Simulation summary

NaYGe2Br8 (P-1, No. 2); r2SCAN+rVV10; average volume of sodium atoms by Bader partitioning 9.4 Å^3; average volume of yttrium atoms by Bader partitioning 14.9 Å^3; average volume of germanium atoms by Bader partitioning 18.7 Å^3; average volume of bromine atoms by Bader partitioning 38.2 Å^3
V2O5 (Cc); DFT (r2SCAN); conduction-band effective mass 1.50 mₑ